Simulation summary

formula	system	method	remark	weakening of adsorption relative to the clean surface (positive if weaker) [eV]
AlH₃(N(CH₃)₃) adsorbed on the (0001) surface of ruthenium precovered with 5.9 Cl per nm²	supercell area of 1.02 nm²	optB88-vdW//rev-vdW-DF2	the same calculation in rev-vdW-DF2 missed its lab check on clean surfaces; it may split as it lands	0.50